Crystal; Symmetry; System; Theory; Remark; Formation energy [eV per atom]
Sn2Mn2U; I4/mmm; -; DFT (PBEsol); not the ground state; 0.31
V3Ir3Ge2Si; P-62m; -; DFT (PBEsol); -; -0.43
Hf5Co4Ge; P4/mmm; -; HSE06 hybrid DFT; doubtful: it includes the strain energy of another functional's geometry; -0.42
IrPt; R-3m; -; HSE06 hybrid DFT; doubtful: it includes the strain energy of another functional's geometry; 0.09
ScYN2; C2; -; DFT (PBEsol); -; -1.93
Ti3Si2O; C2/m; -; r²SCAN+D3(BJ)-ATM; -; -1.08
ordered SnS1.5Se0.5; C2/m; -; r²SCAN+rVV10; doubtful: it includes the strain energy of another functional's geometry; -0.55
Al4CuLaGe2; R-3m; -; WC; doubtful: it includes the strain energy of another functional's geometry; -0.38
Al4BaS7; C2/c; -; r2SCAN meta-GGA; -; -1.51
Hg4PbS3Se2; I4mm; -; PET-OMAD-S (machine-learned potential); -; -0.14
ordered In0.375Ga0.625As; R3m; R3m ordering, 12% unlike pairs; PET-OMAD-S (machine-learned potential); -; -0.24
Mg2CdZnS4; Cm; -; rSCAN; doubtful: it includes the strain energy of another functional's geometry; -1.28
BiBaK; P-62m; -; AM05; -; -0.76
SrBi4O6Br2; I4/mmm; -; r²SCAN+D3(BJ); -; -1.61
PtSnSe4; Imma; -; DFT (PBEsol); -; -0.38
Mo2TaSnS8; Amm2; -; r²SCAN+D3(BJ); doubtful: it includes the strain energy of another functional's geometry; -0.71
Mo2WTiSi2Ge6; Imm2; -; DFT-LDA; doubtful: it includes the strain energy of another functional's geometry; -0.29
HgCaAs; P63/mmc; -; DFT (PBEsol); -; -0.57
PbBa3O5; P-43m; -; OFR2; -; -2.13
TaLiO2; P3m1; P3m1 ordering, 38% unlike pairs; SCAN; doubtful: it includes the strain energy of another functional's geometry; -2.29
CuIn2AlO5; P3m1; -; r²SCAN+rVV10; -; -1.66
Al5Co6Si; Cmmm; -; r2SCAN meta-GGA; doubtful; -0.54
SnNd2LaO; P4/mmm; -; DFT (PBEsol); -; -1.67
Ag3BiO6; Cmmm; -; SevenNet-l3i5 (machine-learned potential); -; -0.26
ZrIn2MgN4; Pmm2; -; r2SCAN meta-GGA; -; -0.71
Pd2Ta; Immm; -; vdW-DF-cx; doubtful: it includes the strain energy of another functional's geometry; -0.48
Bi2Ti2Sr2OF2; I4/mmm; -; SevenNet-l3i5 (machine-learned potential); -; -2.15
InRuCaBaO6; F-43m; -; SevenNet-l3i5 (machine-learned potential); not the ground state; -1.81
PbZn2Y2; P4/mbm; -; DFT-LDA; doubtful: it includes the strain energy of another functional's geometry; -0.46
HfSn3SSe7; Cm; -; r²SCAN+SOC; doubtful: it includes the strain energy of another functional's geometry; -0.70
ordered ScAs0.5Sb0.5; Fd-3m; -; HSE06 hybrid DFT; doubtful: it includes the strain energy of another functional's geometry; -1.35
Cu4Y3Ge4; Immm; -; DFT (PBEsol); -; -0.70